amorphous oxide of Ga and Zn in the atomic ratio 2:1, Zn atom (bonded to 4 O; 2.88 Å from the defect) at an O vacancy (charge +2; the missing O was bonded to 3 Ga; nearest metals Ga at 2.3 Å, Ga at 2.4 Å, Ga at 2.7 Å, Zn at 2.9 Å and Ga at 3.1 Å) / r2SCAN (remark: not checked against measurements; a learned potential made the glass; includes a lasting rearrangement of the glass; without the cell's charged background, about 0.2 eV higher per unit of positive charge; with the core hole its sign may differ) / Zn 1s XPS binding energy shift (initial-state approximation) referenced to the mean of all Zn sites in the defect-free film: -0.61 eV / initial-state zinc 1s core-electron binding energy minus that of the same atom without the defect: -0.02 eV